the aqueous cleavage of the Ge-H bond of Ge(GeH3)(OH)2-H (a cluster model of germanium) by HF, 3 further explicit waters, etchant at 1 mol/L, associative path
functional: r²SCAN-D4/SMD//B3LYP-D4
remark: this method missed its lab check; the change with temperature is unreliable; ωB97M-V's barriers for Ge and SiGe are far above those from measured etch rates
per-bond log10 TST rate (rate in s⁻¹) for 1 M etchant at T = 80 °C: -2.4

V_O in amorphous In-Ga-Zn-O (In:Ga:Zn = 1:3:6 at. ratio), sample #6, 154 atoms
functional: DD-PBE0 + transition-state theory with r²SCAN prefactors
remark: a learned potential made the glass; not checked against measurements; corrected for the glass's own relaxation
log10 of the defect diffusion coefficient in cm²/s for charge state +2 at 100 °C: -21.0
log10 of the defect diffusion coefficient in cm²/s for charge state +2 at 200 °C: -17.3
log10 of the defect diffusion coefficient in cm²/s for charge state +2 at 300 °C: -14.9
log10 of the defect diffusion coefficient in cm²/s for charge state +2 at 400 °C: -13.2

the gas-phase dissociative electron attachment e⁻ + HNC → CN + H⁻, parent molecule: hydrogen isocyanide
functional: B2GP-PLYP-D3(BJ)//ωB97X-D3(BJ)
remark: not checked against measurements
0 K thermochemical threshold energy: 4.35 eV

hydroxylated (101) surface of α-cristobalite SiO2, 4.9 OH nm⁻², all single silanols, reaction O-Ta(NMe2)4* + H → O-Ta(NMe2)3(NMeCH2)* + H2 (hydrogen abstraction by a radical; following O-H* + Ta(NMe2)5 → O-Ta(NMe2)4* + HNMe2; the grafted Ta is bonded to one O of the surface), lateral cell area of 1.63 nm²
functional: RPBE//r²SCAN+rVV10
remark: not checked against measurements
activation energy with respect to the adsorbed reactant: -0.03 eV
E_TS relative to separated reactants: 0.02 eV
energy barrier of the reverse surface reaction, from adsorbed products: 0.95 eV
ΔE‡_overall, largest rise from any state to a subsequent one, desorption step included: 0.05 eV

amorphous InGaO_x (In/Ga = 2/1), O atom (bonded to 3 In and 1 Ga at 1.88 to 2.35 Å) (the higher in coupling of 2 such), defect-free quenched configuration #2
functional: HSE06 on r²SCAN geometries
remark: such values missed their lab check; a learned potential made the glass
¹⁷O C_Q: 3.44 MHz

zero-bias MIM junction of FE Hf0.5Zr0.5O2(001) (Pca2_1) with W(110) on both sides, 8 cation planes thick, ordered alloy, bcc W strained to fit the film, abrupt single-domain model, polarization counted from cubic fluorite, with Ta in place of all the outermost cations and 1/2 O added for each outermost cation at its top interface, at the top electrode
functional: RPBE on r²SCAN+rVV10 geometries
remark: the same calculation in r2SCAN+rVV10 missed its lab check; includes any change in the interface's bonding
change in electron Schottky barrier height on polarization reversal (P away from minus toward the electrode): 0.69 eV

WSi2 (space group I4/mmm, #139), random vacancies on the Si sublattice, concentration 18% on the silicon sublattice, 12.2 per 100 sites overall
functional: PBEsol
remark: a cell changed shape, which a film might not allow
density of states at the Fermi level: 0.46 states/(eV atom)

HfN (space group Fm-3m), randomly placed B atoms on N sites, 2.9 per 100 lattice sites, or 6% of the N sites, atoms at rest, averaged over directions
functional: r²SCAN + Kubo-Greenwood on PBEsol geometries
remark: not checked against measurements
ρ_res: 4.7 micro-ohm cm
concentration-normalised residual resistivity of the defects: 1.6 μΩ cm per % of sites